Simulation summary

Q: What does HISS give for H_i near the a-La₂O₃/a-HfO₂ interface (6.3 Å into the amorphous La2O3 from interface 2, bonded to 1 O at charge +1, bonded to 4 La at charge -1) (remark: one site in one model; shallow levels aren't counted; its depth differs with its charge)?
A: The stable charge with the Fermi level at the VBM of amorphous La2O3 is 1 e and the stable charge with the Fermi level at the CBM of amorphous La2O3 is -1 e.